Computed values

* gaseous Nb(NtBu)Br, name: bromo(tert-butylimido)niobium: ωB97M-V//ωB97X-D3(BJ) energy change on structural relaxation of the cation after vertical ionization -0.18 eV, energy change of the anion on relaxation from the neutral geometry -0.35 eV
* gaseous ZrF4(CO), name: carbonyltetrafluorozirconium: ωB97M-V//ωB97X-D3(BJ) (remark: DFT may falsely share the charge between the ion's pieces) E_cation(relaxed, weakly bound fragments) − E_cation(neutral geometry) -1.88 eV
* gaseous POF, name: fluorooxophosphorus: ωB97M-V//ωB97X-D3(BJ) energy change on structural relaxation of the cation after vertical ionization -0.16 eV, energy change of the anion on relaxation from the neutral geometry -0.24 eV
* gaseous Sb(OH), name: hydroxoantimony: ωB97M-V//ωB97X-D3(BJ) energy change on structural relaxation of the cation after vertical ionization -0.11 eV, energy change of the anion on relaxation from the neutral geometry -0.09 eV
* gaseous TiCpH3, name: (cyclopentadienyl)trihydridotitanium: ωB97M-V//ωB97X-D3(BJ) energy change on relaxation and rearrangement of the cation after vertical ionization -3.13 eV, energy change of the anion on relaxation from the neutral geometry -0.36 eV
* gaseous SF6, name: sulfur hexafluoride: ωB97M-V//ωB97X-D3(BJ) E_cation(relaxed, weakly bound fragments) − E_cation(neutral geometry) -1.34 eV
* gaseous SeBr3, name: selenium tribromide: ωB97M-V//ωB97X-D3(BJ) energy change on structural relaxation of the cation after vertical ionization -1.19 eV, energy change of the anion on relaxation from the neutral geometry -0.86 eV
* gaseous HfCl(OMe), name: chloro(methoxo)hafnium: ωB97M-V//ωB97X-D3(BJ) (remark: the spin-orbit correction may lower a closed shell slightly too much) energy change on structural relaxation of the cation after vertical ionization -0.54 eV, energy change of the anion on relaxation from the neutral geometry -0.12 eV
* gaseous InCl2(NHtBu), name: (tert-butylamido)dichloroindium: ωB97M-V//ωB97X-D3(BJ) (remark: the ion is at best metastable) energy change on structural relaxation of the cation after vertical ionization -0.67 eV
* gaseous MnO3, name: manganese trioxide: ωB97M-V//ωB97X-D3(BJ) (remark: spin-contaminated) energy change on relaxation and rearrangement of the cation after vertical ionization -2.12 eV
* gaseous CrI, name: chromium monoiodide: ωB97M-V//ωB97X-D3(BJ) energy change on structural relaxation of the cation after vertical ionization -0.02 eV
* gaseous VO2(OH), name: hydroxodioxovanadium: ωB97M-V//ωB97X-D3(BJ) energy change on structural relaxation of the cation after vertical ionization -0.59 eV, energy change of the anion on relaxation from the neutral geometry -0.33 eV
* gaseous TiCp(OH)2, name: (cyclopentadienyl)dihydroxotitanium: ωB97M-V//ωB97X-D3(BJ) energy change on structural relaxation of the cation after vertical ionization -0.19 eV
* gaseous TaF3(OH), name: trifluoro(hydroxo)tantalum: ωB97M-V//ωB97X-D3(BJ) energy change on structural relaxation of the cation after vertical ionization -1.46 eV, energy change of the anion on relaxation from the neutral geometry -0.80 eV
* gaseous Al(vinyl), name: vinylaluminium: ωB97M-V//ωB97X-D3(BJ) energy change on structural relaxation of the cation after vertical ionization -0.12 eV
* gaseous NiF(dmamp), name: (1-dimethylamino-2-methyl-2-propoxo)fluoronickel: ωB97M-V//ωB97X-D3(BJ) (remark: spin-contaminated) energy change on structural relaxation of the cation after vertical ionization -0.60 eV